First-principles data

(CH3)3CNH2 adsorbed on Mo(110) precovered with 10.7 CO per nm², 1.12 nm² cell by r2SCAN+rVV10//rev-vdW-DF2 (remark: the same calculation in rev-vdW-DF2 missed its lab check on clean surfaces) → adsorbate binding energy (negative = attractive) -0.40 eV
Ru(EtCp)2 adsorbed on Ru(10-15) precovered with 5.9 CO per nm², 1.69 nm² cell by optB88-vdW//rev-vdW-DF2 (remark: the same calculation in rev-vdW-DF2 missed its lab check on clean surfaces; an adsorbate's ring lies on the surface, and has nearly left its metal) → adsorbate binding energy (negative = attractive) -2.97 eV, change in E_ads with respect to the pristine surface (positive = less strongly bound) -0.12 eV